DFT results

Formula; System; Method; Remark; Hirshfeld moment of Sn [μB]; Net spin moment [μB]
one tin atom on an unsupported 1T-phase HfS2 monolayer with one sulfur vacancy on the upper side; adsorbed from below; r²SCAN+rVV10; the spin state depends on the k-mesh; 0.00; 0